Simulation summary

a single Cu adatom on Hf(0001) by transition-state theory on r2SCAN+rVV10 with PBEsol's prefactor (remark: this method missed its lab check on barriers; the slab's magnetism may be an artefact; only a scale, as the barrier is under 3 kT) => per-path rate constant for hopping in the lowest-barrier direction at 250 °C 1.7e+11 s⁻¹, per-path rate constant for hopping in the lowest-barrier direction at 400 °C 2.9e+11 s⁻¹
Mn-doped polar orthorhombic Hf0.5Zr0.5O2 (Pca2₁) with Mn on 9.38% of cation sites and charge-compensating vacancies on 4.69% of O sites, stress-free, one quasi-random Zr15Hf14Mn3O61 cell by HSE06 on r2SCAN+rVV10 geometries (remark: not checked against measurements) => calculated energy band gap (counting any defect levels) 3.2 eV
4H-SiC [P63mc], vacancy of C, 4H polytype, charge -1, spin 1/2, on the quasi-cubic site of C, about Cs symmetry, nucleus: C with 4 Si at 1.86 to 1.89 Å, 1.88 Å from the atom with the most spin, mean of 2 alike by hybrid DFT (HSE06) => carbon-13 contact hyperfine coupling 5.96 MHz, dipolar part of the ¹³C hyperfine interaction, (A∥ − A_iso)/2 1.75 MHz, ∫(ρ↑ − ρ↓) dV over the atom's Voronoi cell 0.015 electrons, site-projected net spin of s character (PAW sphere) 0.001 electrons, Np↑ − Np↓ in the atom's PAW sphere 0.006 electrons
monoclinic Ga2O3, copper interstitial, charge +1, no free-carrier scattering, 1e20 defects/cm³, 300 K, relaxation-time approximation by HSE06 (partly with r2SCAN force constants) + T-matrix and Boltzmann transport (remark: the same calculation in r2SCAN missed its lab check on dopants that give free carriers; the defect's scattering is probably a little low) => 50% accumulation frequency of the lattice thermal conductivity 2.1 THz, MFP at the 50% point of the phonon thermal conductivity accumulation function 70 nm
interstitial B segregated to the tetragonal WSi2(110)/TiN(111) interface with Ti termination of the TiN, one solute atom per 0.71 nm², matched at 4:9 surface cells, rotated by 0.2°, TiN strained by 1.2% and 0.4% by RPBE (remark: not checked against measurements; an idealized interface, with no sites tried inside the TiN) => most negative segregation energy from an interstitial site in bulk WSi2 (negative if segregation is favoured) -2.39 eV
aqueous-phase [Ir(NH3)5(H2O)]3+, octahedral, singlet by B3LYP-D4/C-PCM with no outer waters => shortest bond length from Ir to ammonia 2.065 Å, longest bond length from Ir to ammonia 2.105 Å, bond length R(Ir–OH₂) 2.128 Å
HfZrO4 [P21], In on Zr's site, an ordered alloy by DFT (r2SCAN) => Bader charge of the In atom in charge state +1 2.00 e, Bader charge of the In atom in charge state -1 2.03 e
Ru [P6_3/mmc], vacancy-assisted sodium migration, on Ru's site, paired with a vacancy of Ru by DFT (r2SCAN) (remark: this method missed its lab check on differences between solutes) => intrinsic diffusion activation energy (equilibrium vacancies) 4.55 eV, activation energy of diffusion at a fixed vacancy concentration 1.74 eV
MoSi2 [I4/mmm], free-standing (101) slab, 0.59 nm thick,, 6 atomic layers, both faces Si-terminated and cut 0.99 Å above the next Mo layer, with 7.4 O atoms/nm² adsorbed in an ordered layer on the top face, 300 K, current along [010] by PBEsol on rescaled r2SCAN geometries (remark: not checked against measurements) => ballistic conductance per unit width 5.07 G₀/nm, conductance per unit cross-section in the ballistic limit 0.665 ×10¹⁵ S/m², specific ballistic conductance (G/A) divided by its bulk value 5.65, bulk-normalized conductivity (CRTA, same τ as bulk) 2.80, G_bal/G_bal,clean along the same crystal direction 0.989
gaseous CoHCl, name: chlorohydridocobalt by PBE0-D3(BJ)//ωB97X-D3(BJ) (remark: not checked against measurements) => VIE 10.58 eV, adiabatic ionisation energy to the rearranged cation 8.60 eV, vertical electron affinity EA_v 1.94 eV, EA_ad 1.96 eV, anion vertical electron detachment energy (VEDE) 1.99 eV
the gas-phase dissociation AlBr3(SMe2) → AlBr2(SMe2) + Br by CCSD(T)//ωB97X-D3(BJ) (remark: not checked against measurements) => BDE at 0 K 4.48 eV
non-crystalline ZrO2 layer over a non-crystalline Al2O3 underlayer, O atom (bonded to 3 Zr at 2.08 to 2.31 Å; 5.2 Å from the defect's centre; 4.5 Å into the amorphous ZrO2 from the interface) at an O vacancy (charge +1; spin moment 1 μB; 1.7 Å into the amorphous ZrO2 from the interface) in a stack by HSE06 ΔSCF (remark: atoms' shifts narrowly missed their lab check; one small model of the interface; the mean of any spin-split line; includes a wider rearrangement of the stack; the carrier is trapped on other atoms nearby) => O 1s chemical shift from the average binding energy in the bulk-like region of the amorphous ZrO2 in the absence of the defect 0.26 eV
aqueous-phase Si–H bond scission by H2O with HF assistance in the Si model cluster Si(SiH3)3-H, 3 further explicit waters, etchant at 1 mol/L, associative path by PBE0-D3(BJ)/SMD//B3LYP-D4 (remark: this method missed its lab check) => Gibbs free energy barrier at 25 °C (largest rise from the reactants or any preceding minimum) 129.4 kJ mol⁻¹, common logarithm of the transition-state theory (TST) rate per bond per second in 1 molar etchant at 25 °C -9.9
HI(a) → H(a) + I(a) dissociation step on the W(110) facet by r2SCAN+rVV10//rev-vdW-DF2 (remark: not checked against measurements) => reaction energy for separately adsorbed reactants and products -2.66 eV
gas-phase reaction Al(CH3CH(CH2)CH3)2(Me-amd) → Al(CH3CH(CH2)CH3)(Me-amd)(CH3) + CH3CHCH2, Me-amd: N,N'-dimethylacetamidinate by ωB97M-V//PBE0-D3(BJ) (remark: this method missed its lab check) => ΔrH(298 K) 80.5 kJ mol⁻¹
β-ZrF4 (100) facet, reaction Zr(acac)2* + 2 F* → Zr vacancy + ZrF2(acac)2(g) at a top Zr atom (originally bonded to 6 F), 1.54 nm² cell by HSE06-D3(BJ)//r2SCAN+rVV10 (remark: not checked against measurements; crowded by its periodic images) => energy to desorb the etch product 4.14 eV
Se adatom on freestanding monolayer 1T-HfSe2 by rev-vdW-DF2 => stable defect charge q (EF = midgap) 0.00 e
corundum (Al2O3), substitutional carbon impurity at the aluminum site paired with a substitutional gallium impurity at the aluminum site, charge +1, atom: O with 1 C at 1.30 Å and 1 Al at 2.00 Å, 1.3 Å from the defect by DFT (r2SCAN) => ground-state Bader charge of O -1.37 e, Bader charge difference Δq of O (defective minus pristine crystal) 0.31 e
gas-phase electron-impact dissociative ionization NbOF2 + e⁻ → F⁺ + NbOF + 2e⁻ by r2SCAN-D4//ωB97X-D3(BJ) (remark: not checked against measurements) => 0 K thermochemical limit for the reaction 23.92 eV
decomposition of surface-bound BCl2 to surface-bound BCl and chlorine adatom on Rh(211) by rev-vdW-DF2 (remark: not checked against measurements) => reaction energy for separately adsorbed reactants and products -1.23 eV
reaction Ni(cyclo[CCHCHCHCH])(CH2CHCH2)* → Ni(CH2CHCH2)* + cyclo[CCHCHCHCH]* on Ni-terminated δ-Ni2Si(100) (axes b < a < c) by harmonic transition-state theory on r2SCAN+rVV10//rev-vdW-DF2 (remark: the same calculation in rev-vdW-DF2 missed its lab check on barriers) => log10(kf/s⁻¹) at 200 °C 7.8, log10(kf/s⁻¹) at 300 °C 8.7, log10(kf/s⁻¹) at 400 °C 9.3, log₁₀(k_−1/s⁻¹), reverse step, per site with θ = 1 for each reacting adsorbate, T = 300 °C 11.5
Ga dangling bond (backed by two As and one O) with added H near the interface of Al2O3 on Ga-terminated GaAs(001), 0.7 Å into the GaAs from interface 1, the upper cation-terminated (001) face of GaAs against Al2O3 by DFT (r2SCAN) (remark: one site in one model; shallow levels aren't counted; a lower structure may be missing) => stable charge from the valence band maximum to the conduction band minimum of GaAs 0.00 e
decomposition of surface-bound CH3CH2CH2CH to surface-bound CH3CH2CH2C and hydrogen adatom on Ir(111) by optB88-vdW//rev-vdW-DF2 (remark: not checked against measurements) => reaction energy for separately adsorbed reactants and products -0.82 eV
gas-phase ligand exchange between Rh(CH2CHCH2)(CO)2 and AlCl3 to form RhCl(CO)2 and Al(CH2CHCH2)Cl2 by PW6B95-D3(BJ)//ωB97X-D3(BJ) (remark: not checked against measurements) => relative enthalpy ΔH of the singlet TS in step 1 of 2 at 298 K (separated reactants as zero) -29.5 kJ mol⁻¹